Simulation summary

When a P dopant on a Se site (PSe) (site 4 of 4) in HfZr2TaSe8 [C2/m, No. 12] (site fraction 1/16) is calculated with DFT-LDA, the DOS near EF (about ±0.4 eV) is 0.342 states/eV per atom. When Ge substituting for Mn in tau-MnAl [P4/mmm] (1 in 16) is calculated with r2SCAN meta-GGA, the DOS near EF (about ±0.4 eV) is 0.514 states/eV per atom, the spin polarization ratio near the Fermi energy is -29.70 %, the net spin magnetisation per cell is 41.09 μB and the max. atomic spin moment ms is 3.123 μB. We ran r2SCAN meta-GGA on a P dopant on an O site (PO) in a sheet of OsTlOCl4 (site fraction 1/4) and found that its DOS near EF (about ±0.4 eV) is 0.436 states/eV per atom. We ran DFT (PBEsol) on Cu2Al3 [C2/m, No. 12] and found that its DOS near EF (about ±0.4 eV) is 0.307 states/eV per atom. We ran rMS-RPBEl on As8Te3 [C2/m, No. 12] (remark: doubtful: the average over energy may be far from the value at the Fermi level itself, and can even change the other way) and found that its DOS near EF (about ±0.4 eV) is 0.206 states/eV per atom. When Ir substituting for Rh in NbRhPtPd [I-4m2] (11.1% Ir) is calculated with r2SCAN+SOC, the DOS near EF (about ±0.4 eV) is 0.637 states/eV per atom. We ran r2SCAN+SOC on a neutral S monovacancy (VS) (site 3 of 3) in NbW3S3Se5 [Pm, No. 6] (24-atom simulation cell) and found that its DOS near EF (about ±0.4 eV) is 0.291 states/eV per atom. We ran r2SCAN meta-GGA on a Ti dopant on an Ir site (TiIr) (site 1 of 2) in NbIr [Pmma, No. 51] (site fraction 1/12) (remark: doubtful: the average over energy may be far from the value at the Fermi level itself, and can even change the other way) and found that its DOS near EF (about ±0.4 eV) is 0.819 states/eV per atom.